Computed values

| Compound | Case | Functional | Remark | Result |
|---|---|---|---|---|
| gas-phase dissociation Ru(EtCp)Me(CO)2 → RuMe(CO)2 + EtCp | - | B2GP-PLYP-D3(BJ)//ωB97X-D3(BJ) | not checked against measurements | bond dissociation energy D_0 4.66 eV |
| an isolated pair of neutral B and Tc atoms | lowest electronic state found, relative to the separate atoms | scalar-relativistic MP2 | not checked against measurements | interaction energy at a separation of 0.125 Å 9915.8 eV; interaction energy at a separation of 0.15 Å 7165.9 eV; interaction energy at a separation of 0.2 Å 4204.2 eV; interaction energy at a separation of 0.25 Å 2722.0 eV; interaction energy at a separation of 0.3 Å 1816.1 eV; interaction energy at a separation of 0.35 Å 1238.9 eV |
| CCHCHCHCO* on Ni(111) | - | r²SCAN+rVV10//rev-vdW-DF2 | the same calculation in rev-vdW-DF2 missed its lab check | formation energy referenced to gas-phase CH4, H2O and H2 6.42 eV |
| C6H6 adsorbed on Ir(111) | - | RPBE//rev-vdW-DF2 | the same calculation in rev-vdW-DF2 missed its lab check | adsorbate binding energy (negative = attractive) -0.50 eV; formation energy ΔEf with respect to gaseous CH4 and H2 6.50 eV |
| HCOO adsorbed on a (0001) ruthenium surface already carrying 1.9 ethylcyclopentadienyl ligands per square nanometer | 1.59 nm² cell | rev-vdW-DF2 | this method missed its lab check on clean surfaces; the clean surface's cell may differ in width | ΔE_ads relative to the clean surface (positive = weaker adsorption) -0.16 eV |
| methylated a-SiO2 representing SiOCH, with surface densities of 2.8 nm⁻² for Si-CH3 and 1.4 nm⁻² for OH | tricarbonyl(trimethylenemethane)ruthenium adsorbed on a full inhibitor layer of pivalic acid (bound by tBuCOOH + OH* → C5H9O2* + H2O; 0.7 per nm²), 1.45 nm² cell | transition-state theory on r²SCAN+rVV10 | not checked against measurements; one patch of a glass that a learned potential made; the slab may have a lower form; with estimated vibrations | lg(k_des/s⁻¹), molecular desorption, T = 150 °C 12.3 |
| Al-on-Ru substitutional defect at a CsCl-type RuAl Σ5 (310)[001] symmetric tilt CSL boundary | 3.55 solute atoms per nm² | LAK + Landauer transport | the same calculation in r2SCAN missed its lab check on pure metals' clean boundaries; may not be converged | segregation-induced change in GB specific resistance -0.11 fΩ m²; resistance-area product 2.46 fΩ m²; average reflection probability R 76.2 %; G/A (Landauer) 0.3099 ×10¹⁵ S/m² |
| a-InGaZnO (In:Ga:Zn = 4:2:3) | O atom (bonded to 3 In and 1 Ga; 2.93 Å from the defect) at an O vacancy holding one H (charge +1; as H on metal; the missing O was bonded to 2 In and 1 Ga; nearest metals Ga at 1.6 Å, In at 2.1 Å, In at 2.9 Å, In at 3.1 Å and Ga at 3.2 Å) | HSE06 on r²SCAN geometries | such values missed their lab check; a learned potential made the glass | ¹⁷O quadrupolar coupling constant C_Q -2.94 MHz |
| polar orthorhombic Hf0.5Zr0.5O2 with Si substituting for 6.25% of the cations | clamped to the polar phase's (111) plane at -1% biaxial strain, in its own lowest orientation, one quasi-random Hf15Zr15Si2O64 cell | r²SCAN+rVV10 | - | effective coordination number (ECN) of O 3.1; average bond length of O 2.081 Å |
| a-Si3N4 with 4.3 NH2/nm² and 4.3 NH/nm² | reaction [C6H5S]* + Ru(tmm)(CO)3 → [C6H5S]Ru(tmm)(CO)2* + CO (Ru(tmm)(CO)3 = tricarbonyl(trimethylenemethane)ruthenium) at a full inhibitor layer of benzenethiol (bound by PhSH + NH2* → C6H5S* + NH3; 3.4 per nm²), 1.16 nm² cell, gas at 10 Pa | transition-state theory on HSE06-D3(BJ)//r²SCAN+rVV10 | not checked against measurements; a higher saddle may lie on the way; an unconfirmed saddle; its edge-sharing tetrahedra may be unusually reactive; one patch of a glass that a learned potential made; the slab has a lower form; with estimated vibrations | log10 of the first-order rate constant for reaction of the adsorbed species, in s⁻¹, at 250 °C -17.0 |
| surface reaction cyclo[CH(O)CH2CHCHCHCHCH2CH](ads) → cyclo[C(O)CH2CHCHCHCHCH2CH](ads) + H(ads) on Cu(111) | - | harmonic transition-state theory on optB88-vdW//rev-vdW-DF2 | the same calculation in rev-vdW-DF2 missed its lab check on barriers | log10(k1/s⁻¹), forward step, T = 200 °C 6.6; log10(k1/s⁻¹), forward step, T = 300 °C 7.9; log10(k1/s⁻¹), forward step, T = 400 °C 8.9; log10 of the site-normalized backward rate constant in s⁻¹ at unit coverages, 300 °C 3.6 |
| CH3I adsorbate on the Al/Rh-terminated RhAl(110) facet | - | r²SCAN+rVV10//rev-vdW-DF2 | the same calculation in rev-vdW-DF2 missed its lab check | adsorbate binding energy (negative = attractive) -1.05 eV; formation energy referenced to gas-phase CH4, HI and H2 -0.32 eV |
| gas-phase reaction Si(CH3)3(OCH3) + Si(OH)3(Si(OH)3) → Si(CH3)3(Si(OH)3) + Si(OH)3(OCH3) | second reactant: a molecular model of an oxygen vacancy, which is an Si-Si bond; surface modeled: silica | transition-state theory with Eckart tunneling on PBE0-D3(BJ)//ωB97X-D3(BJ) | not checked against measurements | log10 k_HPL at 100 °C (k in cm³/molecule/s) -36.9; log10 k_HPL at 200 °C (k in cm³/molecule/s) -32.8; log10 k_HPL at 300 °C (k in cm³/molecule/s) -30.1; log10 k_HPL at 400 °C (k in cm³/molecule/s) -28.2 |
| gaseous SnH2(OH) | name: dihydrido(hydroxo)tin | binary-encounter-Bethe (BEB) theory on Hartree-Fock orbitals with an ωB97M-V threshold | not checked against measurements | Maxwellian electron-impact ionization rate coefficient at Te = 2 eV 3.1e-16 m³/s; Maxwellian electron-impact ionization rate coefficient at Te = 3 eV 2e-15 m³/s; Maxwellian electron-impact ionization rate coefficient at Te = 5 eV 1.1e-14 m³/s; Maxwellian electron-impact ionization rate coefficient at Te = 10 eV 5e-14 m³/s |
| Ti-N bond-breaking reaction in wet etching of an oxidized titanium nitride surface (modeled as the cluster Ti(OH)3-NHTi(OH)3) by aqueous HF | 3 further explicit waters, etchant at 1 mol/L, a path on which the metal first binds the new group | ωB97M-V/SMD//B3LYP-D4 | this method missed its lab check; includes the metal's uptake of water; the metal may hold too few waters; forms with a further bridge, which can be much lower, were left out | electronic energy of the reactant complex relative to the isolated reactants -112.4 kJ/mol; electronic energy of TS1 (Ti–F bond formation) relative to the isolated reactants -95.9 kJ/mol; Eel(intermediate) − Eel(separated reactants) with the bond intact and a new non-H2O ligand on the metal -124.2 kJ/mol; electronic energy ΔE of the second TS (rupture of the Ti–N bond) measured from the separated reactants -81.0 kJ/mol; electronic energy of the product complex relative to the isolated reactants -176.1 kJ/mol |
| a-InGaZnO (In:Ga:Zn = 2:3:1) | O atom (bonded to 2 Ga and 1 Zn; 3.37 Å from the defect) at an O vacancy holding one H (charge -1; as H on metal; the missing O was bonded to 1 In and 2 Ga; nearest metals Ga at 2.0 Å, In at 2.1 Å, Ga at 2.2 Å, Ga at 2.6 Å and Ga at 3.4 Å) | r2SCAN | not checked against measurements; a learned potential made the glass; it may ionize in a larger cell; metals trap two of the electrons, and in HSE06 such forms are almost never as stable as charge +1; without the cell's charged background, about 0.2 eV higher per unit of positive charge; with the core hole its sign may differ | initial-state O 1s core-level binding energy shift relative to the O average in the defect-free film -0.82 eV; change in the atom's initial-state O 1s binding energy on introducing the defect -0.26 eV |